Computed values

| compound | symmetry | theory | states at Fermi level [per eV per atom] |
|---|---|---|---|
| Al3Ga2Ge3Te4 | Pmn2_1 | r²SCAN+rVV10 | 0.23 |
| CsYNi4As4 | P4/mmm | r²SCAN | 0.48 |
| Re2DySiC | Cmcm | r²SCAN | 0.431 |
| Ni2ErTb2 | C2/m | r²SCAN | 0.778 |